DFT results

Within r²SCAN+rVV10 on rescaled r²SCAN geometries, C in an interstitial position in cubic vanadium in Im-3m (lowest-energy site, C coordinated by 6 V, C from CH4 with H2 released) (remark: the same calculation in r2SCAN missed its lab check on heats of solution; run without spin, though r2SCAN would give the crystal moments) is found to have a solution energy without ZPE correction of -0.02 eV and an E_sol incl. r2SCAN ZPE of -0.57 eV.
Ni on N's site in TiN in Fm-3m (rich limits set by the pure elements or spontaneous vacancies, ignoring other compounds) was studied in PBEsol on r²SCAN geometries (remark: not checked against measurements), where its heat of solution of bulk nickel at the Ti-rich limit equals 2.61 eV and its heat of solution of bulk nickel at the N-rich limit equals 5.14 eV.
Within PBEsol on r²SCAN geometries, substitutional Ru in hexagonal hafnium in P6_3/mmc (remark: not checked against measurements) is found to have a dissolution energy of Ru, referenced to bulk Ru of 0.15 eV.
Within r2SCAN, B bound to the C vacancy in cubic tantalum carbide in Fm-3m (B with 6 Ta neighbors, incl. vacancy formation, μ_B from α-B, μ_C from elemental C) (remark: not checked against measurements) is found to have a solution energy without ZPE correction of -0.04 eV.
Interstitial Pt in CoSi2 in Fm-3m was studied in optB86b-vdW on r²SCAN geometries (remark: not checked against measurements; it pushes an atom of Co off its site), where its dissolution energy of Pt, referenced to bulk Pt equals -0.33 eV.
Within r²SCAN+rVV10 on rescaled r²SCAN geometries, H in an interstitial position in hexagonal titanium in P6_3/mmc (H at its most stable position, relative to H2 gas) is found to have a solution energy without ZPE correction of -0.56 eV and an E_sol incl. r2SCAN ZPE of -0.52 eV.
Within r²SCAN on r²SCAN+rVV10 geometries, one Kr atom in amorphous Al2O3 (at one cell's lowest site, centred 2.5 Å from the nearest atom of the undisturbed glass, closest contact Kr to O 2.72 Å) (remark: not checked against measurements; a learned potential made the glass; bonds of the glass change) is found to have an E_sol (vs. free gas, < 0 if bound) of 2.59 eV.
One He atom in organosilicate glass (SiCOH) with CH3/Si = 2/3 (Si27C18O45H54 model) (at the minimum-energy site of one simulation cell, centre 2.83 Å from the closest atom of the guest-free glass, closest contact He···H = 2.83 Å) was studied in r²SCAN+rVV10 (remark: not checked against measurements; the glass is a bond-switching model), where its E_sol (vs. free gas, < 0 if bound) equals -0.04 eV and its E_sol(with ZPE) − E_sol(without ZPE) equals 0.01 eV.
Within PBE0-D3(BJ) on r²SCAN+rVV10 geometries, one NO molecule in organosilicate glass (SiCOH) with 25% of its bridges as Si-CH2-Si (Si32C16O48H32 model) (at the minimum-energy site of one simulation cell, centre 2.93 Å from the closest atom of the guest-free glass, closest contact N···O = 2.76 Å) (remark: not checked against measurements; the glass is a bond-switching model; the search can miss sites where the gas takes an electron or reacts) is found to have an E_sol (vs. free gas, < 0 if bound) of -0.28 eV.
Within r2SCAN, Mo on Ti's site in TiTaN2 in I41/amd (an ordered alloy) (remark: not checked against measurements) is found to have an E_sol(Mo), μ_Mo = E_bulk(Mo), μ_Ti = E_bulk(Ti) of 3.03 eV.
Ni on the Ti site in tetragonal titanium trialuminide in I4/mmm (element-rich limits at μ_i = μ_i(pure element) or where a vacancy formation energy reaches zero, other compounds neglected) was studied in RPBE on r²SCAN geometries (remark: not checked against measurements), where its heat of solution of bulk nickel at the Ti-rich limit equals 1.13 eV and its heat of solution of bulk nickel at the Al-rich limit equals -0.42 eV.
Within PBE0-D3(BJ) on r²SCAN+rVV10 geometries, one He atom in amorphous silicon oxycarbide with 9% C and no H (modelled as Si42C10O64) (at one cell's lowest site, centred 3.01 Å from the nearest atom of the undisturbed glass, closest contact He to O 3.01 Å) (remark: not checked against measurements; the glass is a bond-switching model) is found to have an E_sol (vs. free gas, < 0 if bound) of -0.05 eV.
Within r2SCAN, an extra Mg atom in amorphous Al2O3 (charge +2, Fermi level at mid-gap, mean over cells' lowest sites) (remark: not checked against measurements; a learned potential made the glass) is found to have a dissolution energy relative to bulk Mg of -2.04 eV and an E_sol (ref. free Mg atom) of -3.75 eV.
an added In atom in a-SiCN:H (H content 39 at.%) (defect charge 0, energetically preferred site of each cell, arithmetic mean over cells) was studied in DD-PBE0 on r²SCAN geometries (remark: not checked against measurements; the glass is a bond-switching model), where its E_sol (ref. free In atom) equals -0.44 eV.
Within RPBE on rescaled r²SCAN geometries, C bound to the Al vacancy in cubic trinickel aluminide in Pm-3m (C with 6 Ni neighbors, incl. vacancy formation, μ_C from diamond, μ_Al from pure Al) (remark: not checked against measurements; run without spin, though r2SCAN would give the crystal moments) is found to have a solution energy without ZPE correction of 3.00 eV.
One CH4 molecule in hydrogenated amorphous silicon nitride (a-SiN:H, 20 at.% H, Si44N62H26 supercell) (guest in the most stable position of one cell, its centre 2.09 Å from the nearest atom of the empty glass, nearest guest–host pair H–H at 1.94 Å) was studied in r²SCAN+rVV10 (remark: not checked against measurements; the glass is a bond-switching model), where its E_sol (vs. free gas, < 0 if bound) equals 0.39 eV and its E_sol(with ZPE) − E_sol(without ZPE) equals 0.13 eV.
Co on the Ti site in cubic titanium carbide in Fm-3m was studied in RPBE on r²SCAN geometries (remark: not checked against measurements), where its E_sol(Co), μ_Co = E_bulk(Co), μ_Ti = E_bulk(Ti) equals 4.08 eV.
W on Ta's site in Ta4N3 in I4/mmm (an ordered alloy, the lowest of the inequivalent sites) was studied in RPBE on r²SCAN geometries (remark: not checked against measurements), where its E_sol(W), μ_W = E_bulk(W), μ_Ta = E_bulk(Ta) equals 1.37 eV.
Within r²SCAN+rVV10 on rescaled r²SCAN geometries, B bound to the Al vacancy in hexagonal Ti2AlC in P6_3/mmc (B coordination: 4 Al + 4 Ti, vacancy E_f included, reference states: α-B (rhombohedral) and pure Al) (remark: not checked against measurements) is found to have a solution energy without ZPE correction of 2.39 eV.
Within PBEsol on rescaled r²SCAN geometries, Cl bound to the Pt vacancy in cubic platinum dialuminide in Fm-3m (Cl adjacent to 8 Al, relative to the defect-free crystal and gas-phase Cl2, pure Pt as reservoir for the removed Pt) (remark: not checked against measurements) is found to have a solution energy without ZPE correction of 1.91 eV and an E_sol incl. r2SCAN ZPE of 1.91 eV.
One Ar atom in amorphous TiO2 (at one cell's lowest site, centred 2.34 Å from the nearest atom of the undisturbed glass, closest contact Ar to O 2.63 Å) was studied in r²SCAN on r²SCAN+rVV10 geometries (remark: not checked against measurements; a learned potential made the glass), where its E_sol (vs. free gas, < 0 if bound) equals 1.36 eV.
Within r2SCAN, one Ga atom dissolved in the fluorosilicate dielectric (SiOF) with 7% F (q = +2, midgap Fermi level, mean over the most stable site in each supercell) (remark: not checked against measurements; the glass is a bond-switching model) is found to have a dissolution energy relative to bulk Ga of 4.42 eV and an E_sol (ref. free Ga atom) of 1.58 eV.
One H2O molecule in a-Ga2O3 (at the minimum-energy site of one simulation cell, centre 2.24 Å from the closest atom of the guest-free glass, closest contact H···O = 1.68 Å) was studied in PBE0-D3(BJ) on r²SCAN+rVV10 geometries (remark: not checked against measurements; a learned potential made the glass; for the intact gas, which may also react with the glass), where its E_sol (vs. free gas, < 0 if bound) equals -0.30 eV.
Within r²SCAN+rVV10 on r²SCAN geometries, amorphous SiOCN with 11% H and one added In atom (q = +2, midgap Fermi level, mean over the most stable site in each supercell) (remark: not checked against measurements; the glass is a bond-switching model; charge or spin leaves the guest in some cells) is found to have a dissolution energy relative to bulk In of 3.52 eV and an E_sol (ref. free In atom) of 0.87 eV.
W on the Si site in hexagonal pentatitanium trisilicide in P6_3/mcm was studied in RPBE on r²SCAN geometries (remark: not checked against measurements), where its E_sol(W), μ_W = E_bulk(W), μ_Si = E_bulk(Si) equals 3.23 eV.
Ru on C's site in WC in P-6m2 (rich limits set by the pure elements or spontaneous vacancies, ignoring other compounds) was studied in PBEsol on r²SCAN geometries (remark: not checked against measurements), where its heat of solution of bulk ruthenium at the W-rich limit equals 7.43 eV and its heat of solution of bulk ruthenium at the C-rich limit equals 7.92 eV.
Within RPBE on rescaled r²SCAN geometries, N bound to the Ir vacancy in cubic IrAl in Pm-3m (N coordinated by 4 Al and 1 Ir, vacancy formation energy included, N referenced to N2 gas and removed Ir to elemental Ir) (remark: not checked against measurements; the real crystal is probably full of vacancies, unlike this ideal one) is found to have a solution energy without ZPE correction of 1.76 eV and an E_sol incl. r2SCAN ZPE of 1.79 eV.
One triplet O2 molecule in a-Al2SiO5 (at the minimum-energy site of one simulation cell, centre 2.72 Å from the closest atom of the guest-free glass, closest contact O···Al = 2.67 Å) was studied in PBE0-D3(BJ) on r²SCAN+rVV10 geometries (remark: not checked against measurements; a learned potential made the glass; the search can miss sites where the gas takes an electron or reacts), where its E_sol (vs. free gas, < 0 if bound) equals -0.17 eV.
Within PBE0-D3(BJ) on r²SCAN+rVV10 geometries, one Ar atom in a-SiO2 (at the minimum-energy site of one simulation cell, centre 3.05 Å from the closest atom of the guest-free glass, closest contact Ar···O = 3.10 Å) (remark: not checked against measurements; a learned potential made the glass) is found to have an E_sol (vs. free gas, < 0 if bound) of -0.16 eV.
Within HSE06 on r²SCAN geometries, an extra Zn atom in hydrogenated amorphous silicon carbonitride (SiCN:H) with 39% H (charge +2, Fermi level at mid-gap, mean over cells' lowest sites) (remark: not checked against measurements; the glass is a bond-switching model; the glass settled further in some cells) is found to have an E_sol (ref. free Zn atom) of 1.69 eV.
Within r²SCAN+rVV10 on rescaled r²SCAN geometries, F bound to the Ni vacancy in cubic trinickel silicide in Pm-3m (F coordinated by 1 Si and 2 Ni, vacancy formation energy included, F referenced to F2 gas and removed Ni to elemental Ni) (remark: not checked against measurements) is found to have a solution energy without ZPE correction of 1.05 eV and an E_sol incl. r2SCAN ZPE of 1.07 eV.
copper interstitial in amorphous GeS2 (q = +1, midgap Fermi level, mean over the most stable site in each supercell) was studied in PBEsol on r²SCAN geometries (remark: not checked against measurements; a learned potential made the glass; the guest binds to a flaw of the glass in some cells), where its dissolution energy relative to bulk Cu equals 0.04 eV and its E_sol (ref. free Cu atom) equals -4.04 eV.